Calculated properties

crystal, space group, case, method, remark, result
rhombohedral LAO, R-3c, "Fe_i diffusion, path: the lowest for long-range travel along one line, charge +3", r2SCAN, "rough, as the host's stress is far from linear; a rival form or path lies close; the supercell may bias an open shell's anisotropy; a doubtful electronic state; it may have changed its form; not checked against measurements", migration barrier at +1% strain under uniaxial stress along [100] in the most favourable orientation 2.085 eV
Ag adatom on Fe(100), -, -, RPBE, -, distance to the nearest Fe atom (at its lowest site) 2.75 Å; height above the clean surface's outermost atom (at its lowest site) 1.99 Å; Bader charge (at its lowest site) -0.28 e; magnitude of its Hirshfeld spin moment (at its lowest site) 0.09 μB
amorphous 3:2:1 indium-gallium-zinc oxide, -, "O atom (bonded to 3 In and 1 Ga; 2.95 Å from the defect) at interstitial H (charge -1; as H on metal; nearest metals In at 1.8 Å, Ga at 2.5 Å, Zn at 2.7 Å, In at 3.0 Å and Ga at 3.1 Å)", r2SCAN, such values missed their lab check; a learned potential made the glass; usually not the lowest form at this charge, quadrupole coupling C_Q of ¹⁷O 1.96 MHz; field-gradient asymmetry η 0.46
"lone Na atom adsorbed on H-covered Si(100)-2×1 (two H per dimer, one on each Si atom)", -, -, transition-state theory on rev-vdW-DF2 with r²SCAN+rVV10's prefactor, the same calculation in r2SCAN+rVV10 missed its lab check on barriers, rate per path of hopping in the easiest direction (25 °C) 1.7e+10 s⁻¹; rate per path of hopping in the easiest direction (100 °C) 3.8e+10 s⁻¹
"AlN(10-10) with all top-layer Al and N atoms singly terminated by NH2 and H, respectively", -, "etch step *Al + *NH + HF(g) + NH3(g) → *Al-F + *NH-H + NH3(g) (HF splitting its H-F bond over Al and NH, with NH3 as the proton's relay), 0.93 nm² supercell", rev-vdW-DF2//r²SCAN+rVV10, not checked against measurements; a barrierless path may exist; a higher saddle may lie on the way; other bonds change too; the saddle covers only a later part of the step, "activation barrier (from an intermediate) 0.50 eV; transition-state energy (relative to the separated reactants) -1.00 eV; overall barrier (largest rise from any state to a later one, desorption included) 0.89 eV"
interstitial H in amorphous In-Ga-Zn-O with an In:Ga:Zn atomic ratio of 4:1:1, -, "174-atom model no. 6, EF = E_CBM, chemical potential from ½H2", DD-PBE0, "a learned potential made the glass; the activation energy is too high, to judge by measurements", lowest formation energy plus long-range migration barrier (charge +1) 0.16 eV
N replacing O near the interface of SiO2 on the polar GaN surfaces, -, "1.3 Å from the Ga-face GaN (0001) interface (interface 1) into the amorphous SiO2, bonded to 1 Ga + 1 Si", HSE06, one site in one model; a metastable level; this method missed its lab check, transition level above valence band of GaN (+1/0) 0.97 eV; transition level below conduction band of GaN (+1/0) 2.24 eV; transition level above valence band of amorphous SiO2 (+1/0) 2.02 eV; transition level below conduction band of amorphous SiO2 (+1/0) 5.46 eV
GaN (gallium(III) nitride), -, "osmium atom occupying a gallium lattice site (OsGa), charge +2, spin 1/2, about Cs symmetry, nucleus: N with 1 Os at 1.88 Å and 3 Ga at 2.02 to 2.06 Å, 1.88 Å from the atom with the most spin, mean of 2 alike", HSE06, -, isotropic ¹⁴N hyperfine coupling a 0.05 MHz; axial ¹⁴N hyperfine coupling b (A∥ = a + 2b) 4.23 MHz; quadrupole coupling eQVzz/h of ¹⁴N 0.85 MHz; field-gradient asymmetry η 0.76; net spin on the atom (in its Voronoi cell) 0.070 electrons; net s spin on the atom (in its PAW sphere) 0.001 electrons
monoclinic ZrO2, P21/c, "Ge on Zr's site next to Nb on Zr's site, charge -2, spin 1/2, about C1 symmetry, nucleus: O with 1 Ge at 1.98 Å, 1 Nb at 2.00 Å and 1 Zr at 2.05 Å, 2.0 Å from the atom with the most spin", r²SCAN on HSE06 geometries, -, quadrupole coupling eQVzz/h of ¹⁷O 1.31 MHz; net spin on the atom (in its Voronoi cell) 0.004 electrons
reaction Ni(iPr-amd)2* → Ni(CH3CH(CH3)NC(CH2)NCH(CH3)CH3)(iPr-amd)* + H* on Ni/Si-terminated NiSi(111) precovered with 2.6 H per nm², -, "1.54 nm² cell, iPr-amd: N,N'-diisopropylacetamidinate", optB88-vdW//rev-vdW-DF2, "the same calculation in rev-vdW-DF2 missed its lab check on clean surfaces' barriers; the layer rearranges into a higher form than its reference, and a lower one may exist; the barrier may be far too high, as the path may not begin at the reactant's lowest pose", activation barrier from the adsorbed reactant 1.73 eV
HfO2 (hafnia), Pca2_1, "interstitial aluminum atom (Al_i), under the most favourable growth conditions for the dopant, Δμ_Al = -0.37 eV relative to the elemental phase", r²SCAN with HSE06 band edges, a lower state may be missing; not checked against measurements, formation energy with Fermi level at valence band top (charge -2) 16.38 eV; formation energy with Fermi level at valence band top (charge -3) 21.81 eV
amorphous indium zinc oxide with an atomic In:Zn ratio of 1:1, -, "O atom (bonded to 2 In and 1 Zn; to 3 In and 1 Zn without the defect; 3.30 Å from the defect) at an O vacancy (charge 0; the missing O was bonded to 1 In and 3 Zn; nearest metals In at 1.5 Å, Zn at 1.9 Å, Zn at 2.2 Å, Zn at 2.9 Å and Zn at 3.3 Å)", r2SCAN, not checked against measurements; a learned potential made the glass; with the core hole its sign may differ, initial-state O 1s binding-energy shift (relative to its element's mean in the defect-free film) -0.09 eV; initial-state O 1s binding-energy shift (relative to the same atom without the defect) -0.54 eV
amorphous indium zinc oxide with an atomic In:Zn ratio of 1:2, -, "In atom (with a share of the trapped electrons; neighbours O at 2.14, 2.20, 2.22, 2.30 and 2.53 Å; nearest metal In at 2.93 Å; 2.17 Å from the defect) at an O vacancy holding one H (charge -1; as H on metal; the missing O was bonded to 2 In and 2 Zn; nearest metals In at 1.9 Å, Zn at 2.1 Å, Zn at 2.1 Å, In at 2.2 Å and Zn at 3.5 Å)", r2SCAN, "not checked against measurements; a learned potential made the glass; it may ionize in a larger cell; metals trap two of the electrons, and in HSE06 such forms are almost never as stable as charge +1; without the cell's charged background, about 0.2 eV higher per unit of positive charge; with the core hole its sign may differ", initial-state In 1s binding-energy shift (relative to its element's mean in the defect-free film) -0.11 eV; initial-state In 1s binding-energy shift (relative to the same atom without the defect) 0.08 eV
reaction N2H4* → 2 NH2* on Ru(10-15) precovered with 1.2 dmbd per nm², -, "1.69 nm² cell, dmbd: 2,3-dimethylbutadiene", optB88-vdW//rev-vdW-DF2, not checked against measurements, reaction energy (each species adsorbed separately) -2.59 eV
amorphous-phase Ga2O3, -, "Ga atom (bonded to 4 O and 1 H; to 5 O without the defect; 1.92 Å from the defect) at an O vacancy holding two H (charge +2; as one H on metal and a hydroxyl; the missing O was bonded to 3 Ga; nearest metals Ga at 1.7 Å, Ga at 2.1 Å, Ga at 2.9 Å, Ga at 3.3 Å and Ga at 3.4 Å)", HSE06 on r²SCAN geometries, such values missed their lab check; a learned potential made the glass, quadrupole coupling C_Q of ⁷¹Ga 29.4 MHz
V_N near the interface of coherently strained Al0.25Ga0.75N on GaN(0001), -, "1.0 Å into the Al0.25Ga0.75N from interface 1, the Ga face, (0001), of GaN against Al0.25Ga0.75N", HISS, one site in one model; shallow levels aren't counted, stable charge with the Fermi level at the VBM of GaN 3 e; stable charge with the Fermi level at the CBM of GaN -1 e
monoclinic (P21/c) Hf0.5Zr0.5O2 with Ti on 12.5% of the cation sites, -, "clamped to the polar phase's (111) plane at +2% biaxial strain, in its own lowest orientation, one quasi-random Hf14Zr14Ti4O64 cell", r²SCAN+rVV10, -, mean Bader charge of Ti 2.35 e; mean Bader charge of Hf 2.72 e; mean Bader charge of Zr 2.68 e; mean Bader charge of O -1.33 e
"thermal ALD of tungsten films on W(110) from W(CH3)6, with N2H4 as the second reactant", -, "doses: 10 Pa for 2 s then 100 Pa for 10 s, with 5 s purges", a mean-field microkinetic model on RPBE//rev-vdW-DF2 (worse than guessing on published processes), "this model missed its lab check; the model has no sink for the precursor's carbon, so any that stays limits growth; saturation is unsure, as dense layers rebuild the surface; no growth of W; that may be false, as this functional puts deposition too far uphill", net W growth per cycle (100 °C) 0.00 atoms/nm²; net W growth per cycle (200 °C) 0.00 atoms/nm²; net W growth per cycle (300 °C) 0.00 atoms/nm²; net W growth per cycle (400 °C) 0.00 atoms/nm²
vitreous TiSi2O6, -, "one CO molecule, at one cell's bottleneck, in a ring of 3 Ti, 4 Si and 7 O atoms, centred 2.13 Å from the nearest atom of the undisturbed glass, closest contact C to O 2.46 Å", transition-state theory on r²SCAN+rVV10, not checked against measurements; a learned potential made the glass; uncertain by an order of magnitude or more; a real film may be far more permeable, "log10 of the permeability in mol/(m s Pa) (that cell's, dilute gas, 25 °C) -34.4; log10 of the permeability in mol/(m s Pa) (that cell's, dilute gas, 200 °C) -27.4; log10 of the permeability in mol/(m s Pa) (that cell's, dilute gas, 400 °C) -23.8; log10 of the permeability in mol/(m s Pa) (that cell's, dilute gas, 900 °C) -20.0"
MoP (molybdenum phosphide), P-6m2, "unsupported (11-20) film with a thickness of 1.13 nm, made, slab of 7 atomic layers, ordered F adlayer (5.6 atoms/nm²) on the top surface, 300 K, transport along [1-100]", r2SCAN, "not checked against measurements; magnetic here, unlike the bulk, perhaps spuriously; functionals differ widely on its moments", ballistic conductance per width 3.20 G₀/nm; ballistic conductance per cross-sectional area 0.219 ×10¹⁵ S/m²; ratio to the bulk's ballistic conductance per area 0.369; ratio to the bulk's conductivity (at the same constant relaxation time) 0.174; share of the ballistic conductance in the majority spin channel 51 %; ratio to the clean film's ballistic conductance (along the same crystal direction) 0.736
Ti on Si's site near the interface of SiO2 on the polar faces of 4H-SiC, -, "1.3 Å into the 4H-SiC from interface 2, the C face, (000-1), of 4H-SiC against SiO2, at a site bonded to 4 C", HISS, one site in one model, effective correlation energy U (charge 0) 2.82 eV
α-cristobalite SiO2(101) with a single-silanol density of 4.9 nm⁻², -, "reaction Sn-O-H* + SiMe3(NMe2) → Sn-O-SiMe3* + HNMe2 (next cycle's ligand exchange; following O-H* + SnCl4 → O-SnCl3* + HCl and then O-SnCl3* + H2O → O-SnCl2(OH)* + HCl and then O-SnCl2(OH)* + H2O → O-SnCl(OH)2* + HCl and then O-SnCl(OH)2* + H2O → O-Sn(OH)3* + HCl; the grafted Sn is bonded to one O and one OH of the surface), 1.63 nm² surface cell", HSE06-D3(BJ)//r²SCAN+rVV10, the reference surface relaxed to a lower form; the starting fragment isn't quite the equation's, "calculated gap of the thin slab with its surface states (before the step) 6.63 eV; highest occupied level of the slab (before the step, relative to vacuum) -8.71 eV; lowest unoccupied level of the slab (before the step, relative to vacuum) -2.07 eV; calculated gap of the thin slab with its surface states (after the step, with any gaseous product gone) 6.17 eV; highest occupied level of the slab (after the step, with any gaseous product gone, relative to vacuum) -8.12 eV; lowest unoccupied level of the slab (after the step, with any gaseous product gone, relative to vacuum) -1.95 eV"
(001)-oriented polar orthorhombic Hf0.5Zr0.5O2 (space group Pca2_1) between short-circuited (110)-oriented tungsten electrodes, -, "8 cation planes thick, ordered alloy, bcc W strained to fit the film, abrupt single-domain model, polarization counted from cubic fluorite, with Nb in place of the metal of the electrode's first plane at its top interface, polarized toward the top interface, at the interface that the polarization points away from", r²SCAN+rVV10, not checked against measurements, distance from the film's outermost cations to the electrode's first plane 2.78 Å; buckling of the electrode's first plane 0.25 Å; Bader charge of the nearer half of the electrode 3.13 e/nm²; mean Bader charge of the film's outermost O -1.26 e; greatest height of the film's O beyond its outermost cations 1.47 Å
Si2H6(a) → SiH3SiH2(a) + H(a) on the Mo(321) surface with a preadsorbed fluorine density of 10.8 atoms/nm², -, 1.11 nm² surface supercell, rev-vdW-DF2, this method missed its lab check on clean surfaces' barriers; an adsorbed state may be short-lived; the saddle is mainly another motion than the bond's breaking, reverse activation barrier from the separately adsorbed products 0.08 eV
pristine Al(111), -, "surface Al atom (bonded to 9 Al, and to Si of the adsorbate; 0.2 Å above the adsorbate-free surface's top heavy atom) beside reacted Si2Cl6 (split into Cl5Si2 (on Al) and Cl (on Al)), areal coverage of 0.91 per square nanometer", r²SCAN ΔSCF on r²SCAN+rVV10 geometries, "its lab check passed, but had no case like this; other products may be lower", "core-level Al 2p3/2 binding energy (from the Fermi level, calibrated to one measured line) 72.57 eV; core-level Al 2p3/2 binding-energy shift (relative to the substrate's own line) -0.08 eV; initial-state part of the Al 2p3/2 shift (relative to the substrate's own line) -0.11 eV; final-state (screening) part of the Al 2p3/2 shift (relative to the substrate's own line) 0.03 eV"
TiSi (titanium monosilicide), Pnma, "interstitial bromine atom (Br_i), Br kicks out one Si and occupies its site, Br2 partial pressure of 1 bar, neglecting compound formation", PBEsol on rescaled r²SCAN geometries, "not checked against measurements; the lowest interstitial has a host atom off its site, which may take a high barrier to reach; in the undisturbed crystal it would dissolve less, bind to vacancies more strongly and perhaps move faster; the small cell strains the interstitial, raising its energy", log10 of the solubility in Br atoms per host atom (100 °C) -86.1; log10 of the solubility in Br atoms per host atom (400 °C) -49.8; log10 of the solubility in Br atoms per host atom (800 °C) -33.0
clean IrO2(110) slab, -, "etch step *Ir + *OH + HF(g) → *Ir-F + H2O(g) (HF turning OH into H2O; once the site has reacted with 1 HF), surface unit cell of 1.20 nm²", rev-vdW-DF2//r²SCAN+rVV10, not checked against measurements, "adsorption energy before reaction (negative if bound) -0.98 eV; reaction energy (from the separated reactants to the separated products, at the best site found) 0.52 eV"
tetragonal (P42/nmc) Hf0.75Zr0.25O2 doped with 6.25 at.% Ti (cation basis), -, "zero pressure, one Hf23Zr7Ti2O64 SQS", r²SCAN+rVV10, "the tetragonal cell is distorted, and is tetragonal only on average; the cell is held, and may deform if free", mean Born effective charge of Ti 5.06 e; mean Born effective charge of Hf 5.29 e; mean Born effective charge of Zr 5.38 e; mean Born effective charge of O -2.65 e
amorphous In-Ga oxide (In:Ga = 2:1), -, "Ga atom (bonded to 5 O at 1.84 to 2.16 Å), defect-free, quenched sample 3", r2SCAN, such values missed their lab check; a learned potential made the glass, quadrupole coupling C_Q of ⁷¹Ga -26.4 MHz; field-gradient asymmetry η 0.26
β-silicon carbide, -, "aluminum atom occupying a silicon lattice site complexed with antisite carbon on the silicon sublattice (AlSi–CSi), 3C polytype, charge -1, Cs symmetry, local vibrational mode: the 2nd highest of 4, mostly of atoms other than the defect's C, in a phonon gap", r2SCAN, "its lab check passed, but had no case like this", isotope shift of the harmonic wavenumber (¹³C in place of ¹²C at the defect's C) -1.7 cm-1; isotope shift of the harmonic wavenumber (¹³C in place of ¹²C at a C 1.68 Å from the defect's C) -7.6 cm-1
B1-phase ZnO with Sn occupying 2.08% of the cation sites and 2.08% of the cation sites vacant for charge compensation, -, "zero pressure, one Zn46SnO48 SQS", r²SCAN+rVV10, this method missed its lab check, energy relative to the wurtzite phase 108.7 meV per formula unit
amorphous indium gallium oxide with an atomic In:Ga ratio of 1:1, -, "O atom (bonded to 2 In and 2 Ga; 3.89 Å from the defect) at an O vacancy holding two H (charge +2; as one H on metal and a hydroxyl; the missing O was bonded to 2 In and 2 Ga; nearest metals Ga at 2.0 Å, In at 2.3 Å, Ga at 2.3 Å, In at 3.0 Å and In at 3.3 Å)", HSE06 on r²SCAN geometries, such values missed their lab check; a learned potential made the glass, quadrupole coupling C_Q of ¹⁷O -3.57 MHz